| Compound | Space group | Case | Theory | Remark | Result |
|---|---|---|---|---|---|
| the reaction SiClOCH(CH3)2* → CH3CH(CH3)O* + SiCl* on Si/Ti-terminated C54-TiSi2(131) (axes a < b < c) | - | - | RPBE//rev-vdW-DF2 | not checked against measurements | ΔrE for separately adsorbed species -0.25 eV |
| NH3-assisted aqueous reaction Si(OSiH3)3-NHSiH3 + H2O (Si–N cleavage, Si oxynitride cluster model) | - | 3 additional explicit H₂O, etchant at 1 mol L⁻¹, associative reaction path | PBE0-D3(BJ)/SMD//B3LYP-D4 | this method missed its lab check; the change with temperature is unreliable; ωB97M-V's Si-N barriers are far below those from measured etch rates | common logarithm of the transition-state theory (TST) rate per bond per second in 1 molar etchant at 80 °C 2.8 |
| reaction CH3OH* → CH3* + OH* on Ir(111) precovered with 3.1 acac per nm² | - | 1.61 nm² cell, acac: acetylacetonate | rev-vdW-DF2 | this method missed its lab check on clean surfaces' barriers; the layer has a lower arrangement that the search missed; the search may have missed a lower arrangement of the layer; only an estimate, as no saddle converged; it binds differently on the clean surface; the clean surface's cell may differ in width | ETS(covered) − ETS(clean), both relative to the gas phase -0.38 eV |
| Ti–O bond cleavage in Ti(OH)3-OTi(OH)3 (a cluster model of TiO2) by HBr in aqueous solution | - | microsolvated by 3 additional H2O, c(preassociated etchant) = 1 mol/L, entering ligand first adds to the metal center | LC-ωPBE-D3(BJ)/SMD//B3LYP-D4 | this method missed its lab check; the change with temperature is unreliable; rough, as its top isn't a saddle; the metal has fewer neighbors than in many solids, so may react far more easily than its film; the metal may hold too few waters; ωB97M-V's barriers on metals are below measured ones; forms with a further bridge, which can be much lower, were left out | decadic logarithm of the Eyring–Polanyi rate per bond in s⁻¹ at 80 °C with the pre-formed etchant complex at 1 mol dm⁻³ 6.2 |
| diamond cubic Si | Fd-3m | O on Si's site, net spin 1 μB at charge +1 and 0 μB at charge 0 | HSE06 | it has rearranged away from the named sites; a lower electronic state was found; one vibration describes it poorly; from an extrapolated curve; such values missed their lab check | HR factor, q = +1, starting at the q = 0 geometry 40 |
| thermal ALD of ZrAl3 on Al-terminated D023-ZrAl3(110) from ZrF4, then AlCl3, then H2 | - | doses: 10 Pa for 2 s then 100 Pa for 10 s then 100 Pa for 10 s, with 5 s purges | a mean-field microkinetic model on r2SCAN+rVV10//rev-vdW-DF2 (worse than guessing on published processes) | this model missed its lab check; no growth of ZrAl3, with solid AlF3 favoured; that may be false, as this functional puts deposition too far uphill | net Al gain per ALD cycle at a substrate temperature of 100 °C 0.00 atoms/nm²; net Zr gain per ALD cycle at a substrate temperature of 100 °C 0.00 atoms/nm² |
| association complex formed by SnCl2 and Ga(CH3)3 in the gas phase before they exchange ligands to yield Sn(CH3)Cl and Ga(CH3)2Cl | - | spin singlet | ωB97X-D3(BJ) | - | entropy difference ΔS vs. free reactants (298 K, 1 bar) -155.0 J/(mol K); Sn···Ga separation in the additional bonding contact between the reactants 2.86 Å; Mayer bond order of the extra tin–gallium bond connecting the two reactant fragments 0.25; Hirshfeld charge of the first reactant fragment -0.05 e |
| hydrolysis of the Si–F bond in Si(SiH3)3–F (a cluster model of halogen-etched silicon) in aqueous solution | - | in neat water with 4 additional explicit waters, associative route | ωB97M-V/C-PCM//B3LYP-D4 | this method missed its lab check; no saddle was found, so a constrained structure stands in for it | G_rel of the 1st TS (forming Si–O bond, 25 °C, zero at separated reactants) 53.4 kJ/mol |
| the aqueous cleavage of the W-N bond of WO2(OH)-NHWO2OH (a cluster model of the oxidised surface of a nitride of W) by HF2⁻ | - | 3 further explicit waters, etchant at 1 mol/L, a path on which the metal first binds the new group | ωB97M-V/SMD//B3LYP-D4 | this method missed its lab check; the metal has fewer neighbors than in many solids, so may react far more easily than its film; the metal may hold too few waters; ωB97M-V's barriers on metals are below measured ones; forms with a further bridge, which can be much lower, were left out | ΔG‡ at 25 °C (maximum rise in G from the reactants or any prior minimum) 32.2 kJ/mol; common logarithm of the transition-state theory (TST) rate per bond per second in 1 molar etchant at 25 °C 7.2 |
| reaction RuH2(PF3)4* + H* -> RuH(PF3)4* + H2* on aluminum-terminated RuAl(100) precovered with 13.6 H/nm² | - | A = 1.61 nm² | RPBE//rev-vdW-DF2 | an adsorbed state may be short-lived; it may split as it lands | ΔE‡ from the separately adsorbed reactants 0.42 eV |
| alpha-quartz silicon dioxide | - | Li_{i}-B_{Si}, charge +1, spin 1/2, about C1 symmetry, nucleus: O with 2 Si at 1.60 to 1.62 Å, 2.61 Å from the atom with the most spin | DD-PBE0 on HSE06 geometries | - | ¹⁷O A_iso -3.85 MHz; ¹⁷O anisotropic HFCC A_aniso (A∥ = A_iso + 2A_aniso) -2.66 MHz; ¹⁷O quadrupolar coupling constant CQ -5.39 MHz; spin density integrated over the atom's Voronoi cell 0.011 electrons |
| amorphous In-Ga oxide (In:Ga = 2:1) | - | O atom (bonded to 3 In and 1 Ga; 3.24 Å from the defect) at interstitial H (charge -1; as a hydroxyl; nearest metals Ga at 2.3 Å, Ga at 2.4 Å, In at 2.6 Å, In at 2.8 Å and Ga at 3.0 Å) | r2SCAN | such values missed their lab check; a learned potential made the glass; it may ionize in a larger cell; metals trap two of the electrons, and in HSE06 such forms are almost never as stable as charge +1; includes a lasting rearrangement of the glass | ¹⁷O QCC (C_Q) -1.46 MHz; electric-field-gradient (EFG) asymmetry η 0.54 |